First-principles data

Compound & Symmetry & Functional & Result \\
\hline
LiBBr$_{4}$ & P$\bar{4}$2c & r²SCAN+rVV10 & valence-band hole effective mass within the ab plane 3.2 m0; hole mass parallel to the c-axis 1.6 m0 \\
UTl$_{2}$K$_{3}$S$_{6}$ & P$\bar{1}$ & r²SCAN+rVV10 & effective mass of holes at 3° to the a-axis 11 m0 \\